At the r²SCAN level, Ni-site Al (13-fold site) in Co4 Fe3 Ni2 Pt3 (No. 6) (1 in 6) shows a substitution energy of -1.18 eV.

At the r²SCAN level, V substituting for Cu in stannite Cu2CdSnSe4 (I-42m) (1 in 8) shows a substitution energy of 0.32 eV.

According to MACE-MPA-0 (machine-learned potential), Al-site Ga (13-fold site) in Al4 Co3 Cu1 (No. 123) (1 in 16) has a substitution energy of 0.59 eV.

At the HSE level, Ni-site Pt in Mg5 Ni1 (No. 189) (1 in 6) shows a substitution energy of -2.21 eV.

At the r²SCAN level, In-site Cd in In1 N1 Ti2 (No. 194) (1 in 8) shows a substitution energy of 0.25 eV.

According to GGA-PBEsol, O-site N in Cs4 O4 Rh1 (No. 87) (1 in 16) (remark: not the ground state) has a substitution energy of 3.50 eV.

At the PET-OMat-S (machine-learned potential) level, La-site Y (14-fold site) in Ir2 La3 (No. 148) (1 in 18) shows a substitution energy of -0.25 eV.

According to GGA-PBEsol, O-site P (5-fold site) in Li3 O4 Ta1 (No. 13) (1 in 16) has a substitution energy of 7.43 eV.

According to r2SCAN+rVV10, Ti-site La (14-fold site) in Ni1 Ti2 (No. 227) (1 in 16) has a substitution energy of 1.94 eV.

According to LDA, Pb-site Ga (site 1 of 6) in Pb6 S1 Se2 Te3 (No. 156) (1 in 18) (remark: doubtful: it includes the strain energy of another functional's geometry) has a substitution energy of 1.12 eV.

At the HSE level, Zn-site Ga in Cd1 Se1 Te1 Zn1 (No. 31) (1 in 8) shows a substitution energy of 1.43 eV.

At the r2SCAN+SOC level, Nb-site Ta (site 3 of 3) in Nb5 Pt1 Ru6 (No. 12) (1 in 10) (remark: doubtful: it includes the strain energy of another functional's geometry) shows a substitution energy of -0.35 eV.

At the mBEEF level, Ti-site Ta (site 2 of 2) in Bi4 Ca1 Ti3 (No. 69) (1 in 12) (remark: doubtful: it includes the strain energy of another functional's geometry) shows a substitution energy of 1.01 eV.

According to GGA-PBEsol, Al-site Si in Al1 Ge7 Hf4 (No. 5) (1 in 4) has a substitution energy of 0.06 eV.

According to MACE-MPA-0 (machine-learned potential), Ti-site Co in L12 TiAl3 (No. 221) (1 in 8) has a substitution energy of 1.24 eV.

According to GGA-PBEsol, Bi-site As in Bi1 Cs2 Li1 (No. 63) (1 in 8) has a substitution energy of 0.07 eV.